{"formula": "Pt₃B₂", "sg": "No. 167", "xc": "PBEsol", "bulk modulus [GPa]": 270}
{"formula": "InAl₂P₂As", "sg": "No. 8", "xc": "LDA", "bulk modulus [GPa]": 79}
{"formula": "Mo2RhAl9", "sg": "P312", "xc": "PBEsol", "bulk modulus [GPa]": 141}
{"formula": "ordered Ta₀.₅Nb₀.₅W₀.₅Mo₀.₅", "sg": "No. 216", "xc": "PBEsol", "bulk modulus [GPa]": 250}